DFT results

[transition-state theory on rev-vdW-DF2//r²SCAN+rVV10] Cu2O(100) with 5.6×10¹⁴ cm⁻² bridging OH (copper native oxide model), HfCl4 adsorbed on a full inhibitor layer of (dimethylamino)trimethylsilane (bound by SiMe3(NMe2) + H* → SiC3H9* + C2H7N; 2.8 per nm²), less one molecule per cell,, cell footprint 1.43 nm², gas pressure set to 10 Pa (remark: not checked against measurements; with estimated vibrations): lg θ_eq for molecular adsorption at 250 °C, with no reactions considered = -1.1
[rev-vdW-DF2//r²SCAN+rVV10] initially bare Ru(0001), after adsorbing 15.9 Cl per nm², removal of one surface atom as RuCl3(g), 0.76 nm² cell (remark: not checked against measurements; a rebuilt layer, which a real surface needn't reach; an upper bound): ΔE_removal at the most favorable site found, with any ligands drawn from the surface = 1.44 eV
[RPBE//r²SCAN+rVV10] α-cristobalite SiO2(101) with 4.9 single silanols per nm², etch step (*O)3SiF + HF(g) + iPrOH(g) → (*O)2SiF2 + *OH + CH3(CH(CH3)(OH))(g) (HF breaking the Si-O back bond, with iPrOH as the proton's relay), 1.63 nm² cell (remark: r2SCAN+rVV10 missed its lab check on barriers; a higher saddle may lie on the way; a lower path may exist): intrinsic activation barrier (referenced to the adsorbed reactants) = 1.86 eV, transition-state energy minus the sum of the isolated reactant energies = 1.41 eV, reverse activation barrier with respect to the adsorbed final state = 0.97 eV
[transition-state theory on ωB97M-V//PBE0-D3(BJ)] the gas-phase reaction InH2(NHtBu) → InH2(NH2) + Me2C=CH2 (remark: not checked against measurements): log10 k∞ (s⁻¹) at 200 °C = -18.1, log10 k∞ (s⁻¹) at 300 °C = -12.6, log10 k∞ (s⁻¹) at 400 °C = -8.6
[rev-vdW-DF2] CH adlayer on the N-terminated ε-TaN(10-11) surface, surface cell area 1.12 nm²: surface work function at 10.7 adsorbates/nm² = 3.98 eV, mean net charge per adsorbate from Bader analysis, coverage 10.7 per nm² = -0.39 e
[r²SCAN] amorphous layers of HfO2 and SiO2 between TiN(001) contacts with 1.7 × 10¹⁴ cm⁻² of additional oxygen, Hf atom (bonded to 1 N at 1.96 Å and 5 O at 2.09 to 2.36 Å; bonded to the added N; 3.6 Å into the amorphous HfO2 from the electrode's outer plane) at N on O's site (2.0 Å into the amorphous HfO2 from the electrode's outer plane) in a stack (remark: one small model of the interface): ground-state Bader charge of Hf = 2.61 e
[RPBE//rev-vdW-DF2] BH3 adsorbed on Ir(111) already carrying 13.6 F adatoms per square nanometre, surface cell area 1.03 nm² (remark: the same calculation in rev-vdW-DF2 missed its lab check on clean surfaces): E_ads (negative if bound) = 0.12 eV
[PBE0-D3(BJ)//ωB97X-D3(BJ)] gaseous SiHF2, name: difluorosilyl radical: first adiabatic ionization energy = 8.51 eV
[B2GP-PLYP-D3(BJ)//ωB97X-D3(BJ)] splitting of a free CoOI2 molecule into neutral CoOI and I fragments (remark: not checked against measurements; a ground state's spin is unsure): BDE at 0 K = 0.68 eV
[rev-vdW-DF2//r²SCAN+rVV10] pristine W(110), reaction HfCl4 → HfCl3* + Cl* at a full inhibitor layer of 2,2,6,6-tetramethyl-3,5-heptanedione (enol) (bound by Hthd → C11H19O2* + ½ H2; 1.3 per nm²), 1.48 nm² supercell (remark: not checked against measurements; the top may be a constrained point on the way into the layer): transition-state level, with the zero of energy at the separated reactants = 0.35 eV, change in transition-state energy on inhibition, inhibited minus uninhibited, most favourable site on each surface = 2.97 eV
[HSE06] monoclinic HfO2 (P21/c), Mn on Hf's site, charge +2, spin 5/2, about C1 symmetry, nucleus: O with 1 Mn at 2.05 Å and 2 Hf at 2.29 to 2.39 Å, 2.05 Å from the atom with the most spin: a_iso(¹⁷O) = -11.5 MHz, uniaxial hyperfine constant b of the oxygen-17 nucleus (A∥ = a + 2b) = -25.0 MHz, ¹⁷O C_Q = -12.9 MHz, EFG asymmetry (V_xx − V_yy)/V_zz = 0.39, atomic spin population (Voronoi partitioning) = 0.877 electrons, net s-electron spin within the atom's projector augmented-wave sphere = 0.013 electrons
[r²SCAN+rVV10//rev-vdW-DF2] loss of one Br atom from adsorbed SiBr4 to the surface, forming SiBr3* and Br*, on Si-terminated Mo3Si(110) (remark: not checked against measurements): reaction energy with each species adsorbed separately = -1.47 eV
[HSE06] F on O's site in amorphous InGaZnO4 of low density (4.75 g/cm³), at an O site originally bonded to Ga at 1.83 Å, In at 2.10 Å, In at 2.21 Å (remark: a learned potential made the glass; not checked against measurements; one site in one model; includes a lasting rearrangement of the glass): trap depth E_c − E_t (1+/1-) = -0.23 eV
[harmonic transition-state theory on r²SCAN+rVV10//rev-vdW-DF2] reaction Ti(N(CH3)2)2Cl* → Ti(N(CH3)2)2* + Cl* on Al-terminated γ-TiAl(110) (remark: the same calculation in rev-vdW-DF2 missed its lab check on barriers; the energy of spin polarization is rev-vdW-DF2's; the slab's lower magnetic state isn't used): log10 of the forward rate coefficient in s⁻¹ at 200 °C = 6.5, log10 of the forward rate coefficient in s⁻¹ at 300 °C = 7.7, log10 of the forward rate coefficient in s⁻¹ at 400 °C = 8.5, common logarithm of the rate constant of the back reaction in s⁻¹ per site, at 300 °C and unit coverages = 11.6
[PBEsol ΔSCF on r²SCAN+rVV10 geometries] clean (110) surface of RuAl, surface Ru atom (bonded to 6 Al and 4 Ru, and to F of the adsorbate; level with the adsorbate-free surface's top heavy atom; one of 3 alike) beside reacted SF4 (split into FS (on Ru), F (on Al) and 2 × F (on Al and Ru)), surface coverage 1.00 nm⁻² (remark: its lab check passed, but had no case like this; its calibration, in a metal, may not carry over; other products may be lower): Ru 3d5/2 core-electron binding energy (CEBE) from E_F on a scale anchored to one measured line = 278.51 eV
[r²SCAN+rVV10] one potassium atom on an unsupported 1H-phase WSe2 monolayer with one selenium vacancy on the upper side (remark: this method missed its lab check): maximum binding energy over all sites, relative to the free atom (positive = bound) = 2.44 eV, relative energy of the permeation transition state (reference: isolated atom) = 6.15 eV, energy relative to bulk K at its deepest site = -1.52 eV, energy change on moving one K atom from the bulk to the transition state for crossing the sheet = 7.07 eV, ΔE at the most stable site, relative to an adatom on the defect-free sheet = -1.22 eV, transition-state energy of through-layer migration, adatom on the pristine layer as reference = 7.37 eV